HfCl$_4$ on amorphous SiO$_2$ with fluorine at 4.1 per nm², coverage 0.69 per nm², intact
functional: RPA@PBEsol//r²SCAN+rVV10
remark: not checked against measurements; one small patch, and a learned potential made the glass; the surface is metastable, as it has a lower form
adsorbate binding energy E$_b$ (more negative = stronger binding): -0.42 eV

C2H6 adsorbed on bare α-Al2O3(0001), coverage 0.73 per nm², intact
functional: ωB97M-V//r²SCAN+rVV10
adsorbate binding energy E$_b$ (more negative = stronger binding): -0.51 eV

SO$_2$ on 2×1-reconstructed Si$_{0.5}$Ge$_{0.5}$(100) with both atoms of each dimer capped by one H, coverage 0.82 per nm², intact
functional: HSE06-D3//r²SCAN+rVV10
remark: not checked against measurements; one random arrangement of the alloy
adsorbate binding energy E$_b$ (more negative = stronger binding): -0.30 eV

SiMe3(OEt) adsorbed on Mo(110), with half a layer of O in threefold hollows (2×1), coverage 0.89 per nm², intact
functional: r²SCAN+rVV10
remark: not checked against measurements; at best metastable, as a reacted form is lower in r2SCAN+rVV10
adsorbate binding energy E$_b$ (more negative = stronger binding): -0.91 eV

H2O adsorbed on hydroxylated MgO(111), with 13.1 bridging OH per nm², coverage 1.09 per nm², intact
functional: rev-vdW-DF2//r²SCAN+rVV10
remark: not checked against measurements
adsorbate binding energy E$_b$ (more negative = stronger binding): -0.47 eV

atomic O adsorbed on bare anatase TiO2(101), coverage 0.86 per nm²
functional: RPBE-D3//r²SCAN+rVV10
remark: not checked against measurements
adsorbate binding energy E$_b$ (more negative = stronger binding): -1.99 eV
E$_{ad}$ referenced to 0.5 O$_2$: 0.91 eV

CH3F adsorbed on Mo/Si-terminated tetragonal MoSi2(110)
functional: r²SCAN+rVV10//rev-vdW-DF2
remark: the same calculation in rev-vdW-DF2 missed its lab check
adsorption energy ΔE$_{ads}$ (exothermic negative): -0.51 eV
E$_f$ [CH$_4$(g)/HF(g)/H$_2$(g) reference]: 0.69 eV

β-Si₃N₄(0001) with 6.0 Si-H and 6.0 NH per nm² and adsorbed AlCl₃, not dissociated, surface concentration 0.67E14 cm-2
functional: r²SCAN+rVV10
remark: not checked against measurements; counts from the monomer, though the vapour can be largely dimers
adsorbate binding energy E$_b$ (more negative = stronger binding): -1.58 eV

dicobalt hexacarbonyl tert-butylacetylene adsorbed on bare Ir(111), coverage 0.63 per nm², intact
functional: r²SCAN+rVV10
remark: this method missed its lab check; at best metastable, as a reacted form is lower in r2SCAN+rVV10
adsorbate binding energy E$_b$ (more negative = stronger binding): -1.42 eV

benzaldehyde adsorbed on Si(100)-(2×1), with one H on each dimer atom, coverage 0.85 per nm², intact
functional: ωB97M-V//r²SCAN+rVV10
remark: not checked against measurements; at best metastable, as a reacted form is lower in r2SCAN+rVV10
adsorbate binding energy E$_b$ (more negative = stronger binding): -0.52 eV

Zr(NMe2)4 adsorbed on bare Ni(111), coverage 1.20 per nm², intact
functional: r²SCAN+rVV10
remark: this method missed its lab check
adsorbate binding energy E$_b$ (more negative = stronger binding): -3.14 eV

AlH3(N(CH3)3) adsorbed on Al/Ir-terminated IrAl(110)
functional: r²SCAN+rVV10//rev-vdW-DF2
remark: the same calculation in rev-vdW-DF2 missed its lab check
adsorption energy ΔE$_{ads}$ (exothermic negative): -4.23 eV
ΔE$_f$ [Al(s), CH$_4$(g), NH$_3$(g), H$_2$(g) reference]: -1.30 eV